First-principles data

| Crystal | Symmetry | Case | Functional | Result | experiment |
|---|---|---|---|---|---|
| ZnCdGa4O8 | C2/m | - | GW (G0W0@PBEsol) | calculated band-gap energy 2.57 eV | - |
| HgZn5Se6 | C222 | - | DFT-PBEsol | bulk modulus K 62 GPa | - |
| TaMnFeSn | #216 | - | DFT-HSE06 | elastic constant C44 155.9 GPa; Poisson's ratio from the Hill-averaged bulk and shear moduli 0.234; longitudinal wave speed cL in a polycrystal 5.995 km/s; aggregate shear-wave velocity VS 3.532 km/s; Debye temperature from elastic constants 483.6 K | - |
| ZrCl3Br | #31 | - | rVV10 | lowest zone-center optical phonon frequency (negative if imaginary) 35.10 cm^-1 | - |
| BaMgB2O5 | #5 | under biaxial strain of -1% in the (100) plane | DFT-r2SCAN | V/N 13.0 Å3/atom | - |
| TaIrCoAl | #160 | under biaxial strain of -2% in the (110) plane | DFT-HSE06 | largest local magnetic moment (spin contribution) 1.791 Bohr magnetons | - |
| Nb7Au | #123 | at a pressure of 8 GPa | rev-vdW-DF2 | DOS within ~0.2 eV of EF 0.882 states/eV per atom | - |
| TiNb3Mo2C3 | #156 | - | DFT-r2SCAN | V/N 13.3 Å3/atom | - |
| Ga7AlSe8 | P3m1 | - | HSE06+D3(BJ) | conduction-band effective mass 0.43 m₀ | - |
| AuRhS2 | #166 | - | DFT-PBEsol | calculated band-gap energy 0.65 eV | - |
| Na2BaS2 | P-3m1 | - | DFT-PBEsol | V/N 26.5 Å3/atom | - |
| PbGeSi2O8 | #71 | - | B3LYP | V/N 9.9 Å3/atom | - |
| GaP | #187 | - | DFT-r2SCAN | calculated density 4.803 g/cm3; mean distance to the closest neighbouring atom 2.594 Å; lattice parameter along the a axis 3.596 Å; unit-cell edge length c 3.108 Å; minimum nearest-neighbour distance for Ga 2.594 Å | GaP (F-43m): density = 4.13 g/cm³ (theoretical density) |
| BaMgO2 | #129 | - | DFT-r2SCAN | V/N 15.1 Å3/atom | - |
| MoN | P63/mmc | -1.2% biaxial strain in the (11-20) plane | DFT-r2SCAN | lattice parameter along the a axis 2.826 Å; unit-cell edge length c 11.26 Å; calculated density 9.285 g/cm3; mean distance to the closest neighbouring atom 2.137 Å; smallest first-neighbour distance of molybdenum 2.118 Å; maximum distance from Mo to its first-shell neighbors 2.197 Å | unstrained MoN (hexagonal): density = 9.18 g/cm³ (theoretical density) |
| EuGe2-type CaSi2 | P-3m1 | - | DFT-PBEsol | bulk modulus K 63 GPa | - |